{"compound": "monoclinic ordered TlBr0.8I0.2", "space_group": "C2/m", "system": "(001) plane strained biaxially by +1.5%", "method": "DFT-r2SCAN", "longest distance from Tl to its first shell of neighbours [Å]": 3.521, "strain normal to the (001) plane [%]": -1.901}
{"compound": "KTlO", "space_group": "C2/m", "system": "-2.4% uniaxial strain along [010]", "method": "DFT-PBEsol", "longest distance from Tl to its first shell of neighbours [Å]": 2.405, "mean transverse strain [%]": 0.582}